compound & space group & method & remark & m_e* [m_0] \\
\hline
SnC2N4 & Pn-3m, cubic & DFT-PBEsol & - & 1.26 \\
AgZrPO5 & C2/c, monoclinic & HLE16 & doubtful & 1.53 \\
NaLiCdI4 & P2/m, monoclinic & r²SCAN+D3(BJ)-ATM & - & 0.47 \\
BaSr2O3 & Cmcm & DFT-r2SCAN & - & 0.75 \\